Computed values

Calculations on Mg4ZnO5 (C2/m) with Boltzmann equation in r2SCAN yield a proportion of κ$_L$ due to wave-like phonon tunnelling at 300 K (Boltzmann equation, r2SCAN) of 4.68 %, an anisotropy factor κ$_{lat}$(max)/κ$_{lat}$(min) at T = 300 K from the BTE with the r2SCAN meta-GGA of 1.80, a lattice thermal conductivity along the least conductive direction at 300 K (BTE, r2SCAN) of 11.35 W m-1 K-1, a mean fractional phonon linewidth at T = 300 K from r²SCAN Boltzmann transport calculations of 1.41 % and a κ$_l$,avg at T = 300 K (r²SCAN) of 15.92 W m-1 K-1.
With Boltzmann equation in r2SCAN+rVV10, we obtain for tetragonal LiGdCl$_4$ (I4$_1$/a, tetragonal) a proportion of κ$_L$ due to wave-like phonon tunnelling at 300 K (Boltzmann equation, r2SCAN) of 15.08 % and a mean fractional phonon linewidth at T = 300 K from r²SCAN Boltzmann transport calculations of 4.24 %.
Calculations on tetragonal CuGa$_5$Te$_8$ (P$\bar{4}$2m, tetragonal) with Boltzmann equation in r2SCAN yield a proportion of κ$_L$ due to wave-like phonon tunnelling at 300 K (Boltzmann equation, r2SCAN) of 1.84 %, an anisotropy factor κ$_{lat}$(max)/κ$_{lat}$(min) at T = 300 K from the BTE with the r2SCAN meta-GGA of 1.25, a lattice thermal conductivity along the least conductive direction at 300 K (BTE, r2SCAN) of 4.03 W m-1 K-1, a mean fractional phonon linewidth at T = 300 K from r²SCAN Boltzmann transport calculations of 1.30 % and a κ$_l$,avg at T = 300 K (r²SCAN) of 4.71 W m-1 K-1.
Calculations on Ta2Te9 (P-1) with Boltzmann equation in r2SCAN+rVV10 yield a proportion of κ$_L$ due to wave-like phonon tunnelling at 300 K (Boltzmann equation, r2SCAN) of 7.76 %, an anisotropy factor κ$_{lat}$(max)/κ$_{lat}$(min) at T = 300 K from the BTE with the r2SCAN meta-GGA of 5.37, a lattice thermal conductivity along the least conductive direction at 300 K (BTE, r2SCAN) of 0.35 W m-1 K-1, a mean fractional phonon linewidth at T = 300 K from r²SCAN Boltzmann transport calculations of 2.02 % and a directionally averaged lattice thermal conductivity κ$_L$ at 300 K from the r2SCAN phonon BTE of 0.92 W m-1 K-1.
With Boltzmann equation in r2SCAN+rVV10, we obtain for orthorhombic InGaS$_3$ (Cmc2$_1$, orthorhombic) a proportion of κ$_L$ due to wave-like phonon tunnelling at 300 K (Boltzmann equation, r2SCAN) of 2.00 %, an anisotropy factor κ$_{lat}$(max)/κ$_{lat}$(min) at T = 300 K from the BTE with the r2SCAN meta-GGA of 5.75, a lattice thermal conductivity along the least conductive direction at 300 K (BTE, r2SCAN) of 1.43 W m-1 K-1, a mean fractional phonon linewidth at T = 300 K from r²SCAN Boltzmann transport calculations of 2.00 % and a mean phonon thermal conductivity κ$_{ph}$ at 300 K calculated using r2SCAN with van der Waals corrections of 5.59 W m-1 K-1.
With Boltzmann equation in r2SCAN, we obtain for rhombohedral MnSnF$_6$ (R$\bar{3}$, rhombohedral) a proportion of κ$_L$ due to wave-like phonon tunnelling at 300 K (Boltzmann equation, r2SCAN) of 10.00 % and a mean fractional phonon linewidth at T = 300 K from r²SCAN Boltzmann transport calculations of 4.00 %.
With Boltzmann equation in r2SCAN, we obtain for orthorhombic ordered Ga$_{0.2}$Al$_{0.8}$Sb (Imm2, orthorhombic) a proportion of κ$_L$ due to wave-like phonon tunnelling at 300 K (Boltzmann equation, r2SCAN) of 0.44 %, an anisotropy factor κ$_{lat}$(max)/κ$_{lat}$(min) at T = 300 K from the BTE with the r2SCAN meta-GGA of 1.31, a lattice thermal conductivity along the least conductive direction at 300 K (BTE, r2SCAN) of 33.20 W m-1 K-1, a mean fractional phonon linewidth at T = 300 K from r²SCAN Boltzmann transport calculations of 0.30 % and a κ$_l$,avg at T = 300 K (r²SCAN) of 38.0 W m-1 K-1.
With Boltzmann equation in r2SCAN, we obtain for CuZn2InSe4 (I-42m) a proportion of κ$_L$ due to wave-like phonon tunnelling at 300 K (Boltzmann equation, r2SCAN) of 1.75 %, an anisotropy factor κ$_{lat}$(max)/κ$_{lat}$(min) at T = 300 K from the BTE with the r2SCAN meta-GGA of 1.01, a lattice thermal conductivity along the least conductive direction at 300 K (BTE, r2SCAN) of 8.23 W m-1 K-1, a mean fractional phonon linewidth at T = 300 K from r²SCAN Boltzmann transport calculations of 1.83 % and a κ$_l$,avg at T = 300 K (r²SCAN) of 8.2 W m-1 K-1.